Cd2HgS2Se (Imm2) was studied in DFT (PBEsol), where its lowest optical phonon at the zone centre (negative if imaginary) equals 29.82 cm⁻¹.